Computed values

[ωB97X-D3(BJ)] the gas-phase ligand exchange Nb((CH3)3CN)(N(CH3)2)3 + SiH2I2 → Nb((CH3)3CN)(N(CH3)2)2I + SiH2IN(CH3)2: Nb-I distance (new bond, first product) = 2.69 Å, Mayer bond order of the new Nb-I bond in the first product = 0.94, Hirshfeld charge of Nb in the first product = 0.69 e, r(Si–N) for the bond formed in the second product = 1.70 Å, Mayer bond order of the new Si-N bond in the second product = 1.20, Hirshfeld charge of the silicon atom in the second product = 0.32 e